Calculated properties

* ordered Hf₀.₅Zr₀.₅O₂ (space group #7), Y at the Hf position, polar orthorhombic phase, Hf and Zr in alternate (001) planes, charge +1, spin 1, about C1 symmetry, nucleus: Zr with 7 O at 2.06 to 2.24 Å, 4.21 Å from the atom with the most spin: r2SCAN on HSE06 geometries (remark: a lower, rearranged state exists; the defect's images may have set the spin's place) e²qQ/h (⁹¹Zr) 31.6 MHz, atomic spin population (Voronoi partitioning) -0.019 electrons
* delta-ZnCl₂ (100), ligand transfer Cl* + Sn(acac)2 → acac* + SnCl(acac), which hands acac to a top Zn atom (originally bonded to 4 Cl), lateral cell area of 1.82 nm²: rev-vdW-DF2//r2SCAN+rVV10 (remark: not checked against measurements; includes a rearrangement after desorption; the product has a lower form) reaction energy of the product desorption step -0.09 eV
* initially clean Rh(100) after adsorption of 10.5 N atoms per nm², reaction N(g) → N(surface), lateral cell area of 1.15 nm²: r2SCAN+rVV10 (remark: this method missed its lab check; a rebuilt layer, which a real surface needn't reach; its electronic state is in doubt; r2SCAN+rVV10's magnetism here may be an artefact) mean energy change of the reaction on going from zero to this coverage -4.99 eV
* rutile GeO₂, complex of a Ge monovacancy and Si at the Ge position, q = -3, S = 1/2, approximately C1 symmetry: DD-PBE0 on HSE06 geometries sum of Ge atomic spin populations -0.01 electrons, sum of O atomic spin populations 1.02 electrons, sum of Si atomic spin populations -0.01 electrons
* hydroxylated monoclinic HfO2(001), with 7.6 bridging OH per nm², band of the antisymmetric Hf-O stretch of OH bonded to two Hf (mixed with the symmetric Hf-O stretch of OH bonded to two Hf; Hf-O stretch of OH bonded to two Hf; 2 modes per cell) at the reacting site after the step O-H* + O-HfCl3* → (O)2HfCl2* + HCl (earlier: HfCl4 binds at O-H and loses Cl as HCl; one surface proton had also moved), 1.1 nm² cell: DFT (PBEsol) (remark: the product may have lower forms) mean bond distance of the stretching bonds 2.133 Å
* Zr(CH3C(CH2)CH3)F3 adsorbed on Al-terminated D023-ZrAl3(110): rev-vdW-DF2 net QTAIM charge on the adsorbate -1.78 e, work function change upon adsorption at one adsorbate per 1.47 nm² -0.12 eV, highest harmonic vibrational frequency of the adsorbate 2993 cm^-1
* splitting of surface-bound SiH₂I₂ into adsorbed SiH₂I and one iodine adatom on the silicon-terminated (111) face of CoSi₂ precovered with 5.4 cobalt atoms per square nanometer, simulation cell of 1.12 nm² in the surface plane: harmonic transition-state theory on r2SCAN+rVV10//rev-vdW-DF2 (remark: the same calculation in rev-vdW-DF2 missed its lab check on clean surfaces' barriers; may include the slab's own magnetism; an adsorbed state may be short-lived; it may split as it lands; the saddle has no imaginary mode on a rigid slab; the barrier may be too low, as DFT didn't follow the whole path; an earlier saddle may be higher) log10 of the forward rate coefficient in s⁻¹ at 200 °C 7.8, log10 of the forward rate coefficient in s⁻¹ at 300 °C 8.7, log10 of the forward rate coefficient in s⁻¹ at 400 °C 9.2
* W(110)–amorphous HfO₂–W(110) junction with O added at an areal density of 6.2 nm⁻², W atom (bonded to 1 H at 1.85 Å, 2 O at 2.14 to 2.18 Å and 6 W at 2.70 to 3.29 Å; bonded to the added H; in the electrode's outer plane) at interstitial H (1.2 Å outside the electrode's outer plane) in a stack: PBEsol ΔSCF on r2SCAN geometries (remark: atoms' shifts narrowly missed their lab check; one small model of the interface; the stack has a lower, rebuilt form) W 4f7/2 core-electron binding energy (CEBE) from the Fermi level, with one-line calibration to experiment 31.54 eV, W 4f binding energy shift with respect to the average peak position within the electrode without the defect 0.41 eV, W 4f initial-state shift with respect to the average binding energy in the electrode interior of the defect-free stack 0.49 eV, final-state contribution to the W 4f core-level shift relative to the mean line inside the electrode without the defect -0.08 eV
* amorphous GaZnO_x (Ga/Zn = 1/5), H atom (neighbours Zn at 1.62 Å (which has 3 O), Zn at 1.73 Å (3 O); nearest O at 2.55 and 2.76 Å) at an O vacancy holding one H (charge 0; as H on metal; the missing O was bonded to 4 Zn; nearest metals Zn at 1.8 Å, Zn at 1.9 Å, Zn at 2.1 Å, Zn at 2.4 Å and Zn at 3.6 Å): HSE06 on r2SCAN geometries (remark: a learned potential made the glass; this form is never the stable one in HSE06) s-channel spin population in the atom's projector augmented-wave sphere 0.001 electrons
* adsorbate-free TiN(100), one impact of a neutral 25 eV H atom, 0 K slab, normal-incidence trajectory whose line lies 1.08 Å from N at the top and 1.12 Å from Ti 0.2 Å under the top: r2SCAN molecular dynamics (remark: one trajectory, not a mean; leaves out the loss to the electrons, which may be larger) closest-approach distance r_min of the projectile to any nitrogen atom 0.54 Å, closest-approach distance r_min of the projectile to any titanium atom 0.81 Å
* bare C54-phase TiSi₂(001), surface Si atom (bonded to Si and 4 Ti, and to Mo of the adsorbate; 0.1 Å below the adsorbate-free surface's top heavy atom; one of 2 alike) beside intact adsorbed MoCl5, adsorbate coverage of 0.64 per nm²: PBEsol ΔSCF on r2SCAN+rVV10 geometries (remark: its lab check passed, but had no case like this; the thin slab distorts; the surface is metastable, as it has a lower form; at best metastable, as a reacted form is lower) E_B(Si 2p3/2) (E_F = 0, calibrated to one experimental line) 99.35 eV, Si 2p3/2 core-level shift with respect to the substrate line 0.20 eV
* amorphous In-Zn oxide (In:Zn = 2:1), O atom (bonded to 2 In and 2 Zn; 3.37 Å from the defect) at an O vacancy holding two H (charge +2; as one H on metal and a hydroxyl; the missing O was bonded to 1 In and 2 Zn; nearest metals Zn at 1.7 Å, In at 2.1 Å, Zn at 2.5 Å, In at 3.4 Å and In at 3.5 Å): HSE06 on r2SCAN geometries (remark: such values missed their lab check; a learned potential made the glass) ¹⁷O quadrupole coupling constant (C_Q) 1.81 MHz
* TiO₂(001) (anatase, hydroxylated, terminal OH at 4.7 nm⁻²), F atom (bonded to Ti of the surface; one of 2 alike) of reacted NF3 (split into NO (with O from the slab, with no bond to the surface) and 3 × F (on Ti)), adsorbate coverage of 0.78 per nm²: HSE06 ΔSCF on r2SCAN+rVV10 geometries (remark: its lab check passed, but had no case like this; the real surface's full reconstruction is left out; other products may be lower) F 1s binding energy (referenced to the vacuum level of the adsorbate-free surface, calibrated to one measured line) 690.03 eV
* reaction SiH4* → SiH3* + H* on Si-terminated IrSi(011) (axes b < a < c) precovered with 4.4 PF3 per nm², simulation cell of 1.57 nm² in the surface plane: harmonic transition-state theory on rev-vdW-DF2 (remark: this method missed its lab check on clean surfaces' barriers; the saddle is mainly another motion than the bond's breaking) log10 of the forward rate coefficient in s⁻¹ at 200 °C 9.4, log10 of the forward rate coefficient in s⁻¹ at 300 °C 9.7, log10 of the forward rate coefficient in s⁻¹ at 400 °C 9.9, log10 of the reactive sticking coefficient at 300 °C, neglecting site blocking by the layer -2.5
* α-cristobalite SiO₂(101) slab with 4.9 single Si–OH groups per square nanometer of surface, reaction O-H* + O-Sn(NMe2)3* → (O)2Sn(NMe2)2* + HNMe2 (later ligand exchange; following O-H* + Sn(NMe2)4 → O-Sn(NMe2)3* + HNMe2; the grafted Sn is bonded to one O of the surface), periodic cell with a 1.63 nm² cross section: r2SCAN+rVV10 (remark: the saddle covers only a later part of the step; so low a frequency is only rough) lower limit for the imaginary reaction-coordinate frequency of the activated complex 46 cm^-1
* gallium arsenide (GaAs), Sn at the As position, charge 0, spin 1/2, about C1 symmetry, nucleus: As with 4 Ga at 2.45 to 2.47 Å, 4.05 Å from the atom with the most spin: r2SCAN on HSE06 geometries (remark: probably depends on the cell's size; sensitive to the k-mesh) C_Q(⁷⁵As) 14.7 MHz, atomic spin population (Voronoi partitioning) 0.049 electrons
* NaCl-type CaO with 2 Mg substituted for Ca per 16 formula units, one quasi-random cell, stress-free, space group Fmmm: r2SCAN+rVV10 (remark: not checked against measurements) average Mg–ligand bond length 2.260 Å, shortest nearest-neighbour bond length at Mg sites 2.225 Å, effective coordination number of Mg 6, largest magnesium shift from the ideal position 0.05 Å, average Ca–ligand bond length 2.369 Å, shortest nearest-neighbour bond length at Ca sites 2.326 Å
* monoclinic ZrO₂, Rh at the Zr position, charge +1, spin 1, about C1 symmetry, nucleus: Zr with 7 O at 2.03 to 2.32 Å, 3.45 Å from the atom with the most spin: DD-PBE0 on HSE06 geometries (remark: not checked against measurements) e²qQ/h (⁹¹Zr) -20.3 MHz
* non-crystalline HfO₂ on top of a single MoS₂ monolayer, S atom (bonded to 3 Mo at 2.39 to 2.40 Å; 2.9 Å from the defect's centre; 1.5 Å into the monolayer MoS2 from the interface) at an O vacancy (charge +2; 1.1 Å into the amorphous HfO2 from the interface) in a stack: r2SCAN ΔSCF on HSE06+D3(BJ) geometries (remark: atoms' shifts narrowly missed their lab check; one small model of the interface; the defect has rebonded away from its first site) S 2p binding energy shift with respect to the same atom without the defect 0.29 eV
* greenockite (CdS), K at the Cd position: DD-RSH-CAM d_min(K–S), q = +2 2.88 Å, K off-site displacement, q = +2 1.87 Å, d_min(K–S), q = +1 2.85 Å, K off-site displacement, q = +1 1.92 Å, d_min(K–S), q = -1 2.86 Å, K off-site displacement, q = -1 0.21 Å
* Mo(cyclo[CCHCHCHCHCH])(CO)3 adsorbed on Mo(110) precovered with 11.4 O per nm², simulation cell of 1.75 nm² in the surface plane: optB88-vdW//rev-vdW-DF2 (remark: the same calculation in rev-vdW-DF2 missed its lab check on clean surfaces; an adsorbate's ring lies on the surface, and has nearly left its metal; the layer has a lower arrangement that the search missed) adsorption energy relative to that on the clean surface (positive = destabilized) 3.58 eV
* O interstitial in 1:2:1 (In:Ga:Zn) amorphous In-Ga-Zn oxide, at a site where it rests at charge 0 as a peroxide ion, with O bonded to Ga at 1.91 Å, Zn at 1.94 Å, and O bonded to Ga at 1.87 Å: HSE06 (relaxed in HSE06) (remark: a learned potential made the glass; not checked against measurements, and a related check on crystals missed; one site in one model; includes a lasting rearrangement of the glass) effective U parameter (correlation energy) -0.44 eV
* Ti(CH₃)Cl₃ + Al(C₂H₅)₃ → Ti(C₂H₅)(CH₃)Cl₂ + Al(C₂H₅)₂Cl (gas-phase ligand exchange): r2SCAN-D4//ωB97X-D3(BJ) (remark: not checked against measurements) heat of reaction ΔH at 298 K -4.8 kJ/mol
* CH₃N(CH₃)CH₂CHN(CH₃)CH₃(ads) → CH₃N(CH₃)CHCH₂(ads) + N(CH₃)₂(ads) on NiSi(010) (Ni–Si termination, axis order b < a < c): RPBE//rev-vdW-DF2 transition-state energy relative to the adsorbed reactant 1.27 eV
* BP (space group #216), (111)[11-2] shear loading, all other σ_ij = 0: DFT (r2SCAN) (remark: not checked against measurements; another distortion may set in much earlier) engineering shear strain γ at the ideal shear strength 42 %
* near-interface As dangling bond backed by Al, Ga and In (one each) in an Al₂O₃ on As-terminated In₀.₅Ga₀.₅As(001) stack, 1.1 Å into the In0.5Ga0.5As from interface 1, the upper As-terminated (001) face of In0.5Ga0.5As against Al2O3, total charge 0, reaction: As-H + H′2 → As-H′ + HH′: r2SCAN + transition-state theory with a kT/h prefactor (remark: one path at one site in one model; an end point may not be fully relaxed; more than one step, with one saddle converged; not checked against measurements) log10 of the ZPE-corrected forward rate constant in s⁻¹ at 125 °C 5.4, log10 of the ZPE-corrected forward rate constant in s⁻¹ at 400 °C 8.7
* Si(100)-(2×1)-H phase with all dimers doubly occupied as H–Si–Si–H, band of the bend of CH bonded to two C and Si (mixed with the bend of CH bonded to two C; C-C stretch of CH bonded to two C; the highest in wavenumber of 3 such; one mode per cell) at the reacting site after the step Si-H* + CoCp2 → Si-C5H5* + CoH(C5H5), lateral cell size 1.2 nm²: rev-vdW-DF2 (remark: not checked against measurements; the product may have lower forms) surface-normal component of the infrared intensity per cell 0.2 km/mol
* β-Ga2O3 (space group C2/m), Be on Ga's site next to Sn on Ga's site, in its lowest form at each charge: DFT (r2SCAN) (remark: not checked against measurements) Ω_rel at q = 0 -1.2 Å3, formation energy sensitivity to equibiaxial tensile strain in the (001) plane for the defect with charge 0, ∂E_form/∂ε 15 meV/%, dE_f/dε (uniaxial stress ∥ [100], tensile ε > 0, q = 0) -4 meV/%
* the aqueous cleavage of the Si-B bond of Si(OH)3-BH3⁻ (a cluster model of boron-doped silicon) by F⁻, 3 further explicit waters, etchant at 1 mol/L, an alternative to the lowest path found, direct path with no adduct: DLPNO-CCSD(T)/CBS//B3LYP-D4 plus ωB97M-V/SMD solvation (remark: this method missed its lab check; continuum solvation is poor at so high a charge) Gibbs free energy of activation ΔG‡ at 25 °C for the greatest climb from the reactants or any previously reached minimum 157.3 kJ/mol
* cadmium telluride (CdTe) (space group #216), Na on Cd's site at the Te core of the Frank partial of interstitial type, b = 1/3⟨111⟩, line direction ⟨110⟩, stacking fault on (111), lowest-energy core structure found, one defect per 18.5 Å of dislocation line: dielectric-dependent r2SCAN hybrid on r2SCAN geometries (remark: the same calculation in r2SCAN missed its lab check in Si; includes the potential of a charged line, which depends on the cell) binding energy to the dislocation in charge state -1 (positive = attractive) 0.59 eV
* an α-In2Se3-type monolayer of Al2Se2Te (Se-Al-Te-Al-Se from the bottom), in a form with sixfold metals and the middle anion off-centre, on the polar form's lattice: DFT (PBEsol) (remark: not checked against measurements; the gap closes away from the polar form, so it's sensitive to the k-mesh) E − E_polar -98.43 meV per 5-atom cell
* the aqueous cleavage of the Sn-O bond of SnF3-OSi(OH)3 (a cluster model of a silicate of Sn) by OH⁻, 3 further explicit waters, etchant at 1 mol/L, hydrolysis: ωB97M-V/SMD//B3LYP-D4 (remark: this method missed its lab check; the metal has fewer neighbors than in many solids, so may react far more easily than its film; the metal may hold too few waters; ωB97M-V's barriers on metals are below measured ones; forms with a further bridge, which can be much lower, were left out) Gibbs free energy of activation ΔG‡ at 25 °C for the greatest climb from the reactants or any previously reached minimum 53.1 kJ/mol, log10 k (Eyring, per bond, k in s⁻¹, 25 °C, 1 M etchant) 3.5